When the (010) surface of La2Sn5 (space group Cmmm) (ending in Sn over La) is calculated with r²SCAN, the half the trace of the surface stress tensor (tensile positive) is -1.4 N/m.
We ran r²SCAN on the (101) surface of SrAg2Sn2 (space group I4/mmm) (ending in half a plane of Sr over Ag) and found that its half the trace of the surface stress tensor (tensile positive) is 0.3 N/m.
When the (10-10) surface of YCuIn (space group P-62m) (ending in half a plane of YCuIn over In) is calculated with r²SCAN, the half the trace of the surface stress tensor (tensile positive) is 0.8 N/m.
When a (101) slab of Ba-Zn compound Ba2Zn (space group I4/mmm) (Ba termination above Zn) is calculated with r2SCAN+rVV10, the half the trace of the surface stress tensor (tensile positive) is -0.1 N/m.